According to SCAN, Cd2AlBiO6 (space group #146) has a calculated band gap E_g of 1.05 eV.
Experiment gives unstrained As2Se3 (amorphous) a density of 4.65 g/cm³. According to HSE06+D3, As2Se3 (space group #164) ((0001)-plane biaxial strain: +0.8%) has a lattice constant a of 3.765 angstrom, a unit-cell parameter c of 9.545 angstrom, a density ρ of 5.479 g/cm3, an average nearest-neighbor distance of 2.639 angstrom, a shortest Se–neighbor distance in the first coordination shell of 2.604 angstrom and a maximum first-shell bond length around selenium of 2.781 angstrom.
According to HSE06, SrHfSb (space group #139) has a density of states within about 0.2 eV of the Fermi energy of 0.580 states/eV per atom, a Hill shear modulus of 30.52 GPa, a Young's modulus E in the Hill approximation of 74.67 GPa, an elastic stiffness c11 of 92.96 GPa, an elastic stiffness c12 of 42.62 GPa and an elastic stiffness c13 of 28.95 GPa.
At the HSE06 level, MoIrGe (space group #216) shows a formation energy from the elements of -0.16 eV atom⁻¹.
At the v2-sregTM level, SrCa5Te6 (space group #12) (remark: doubtful) shows an effective mass of electrons of 0.37 m₀.
At the PBEsol level, CuAgCl2 (space group #115) shows an elastic stiffness c13 of 50.30 GPa, an elastic stiffness c33 of 67.20 GPa, an elastic stiffness c44 of 4.07 GPa, a Poisson's ratio ν_H in the Hill approximation of 0.453, a polycrystalline P-wave velocity of 3.377 km s⁻¹ and a shear sound speed (polycrystalline) of 0.986 km s⁻¹.
At the HSE06 level, Mn2Ge (space group #194) ((0001)-plane biaxial strain: +0.5%) (remark: doubtful) shows a strain energy of 0.476 meV/atom and a mean in-plane stress (negative in compression) of 0.921 GPa.
At the PET-OMAD-S (machine-learned potential) level, Pt2Al3 (space group #164) shows an elastic stiffness c44 of 78.49 GPa, a Poisson's ratio ν_H in the Hill approximation of 0.283, a polycrystalline P-wave velocity of 5.075 km s⁻¹, a shear sound speed (polycrystalline) of 2.792 km s⁻¹ and a θ_D from elastic constants of 368.7 K.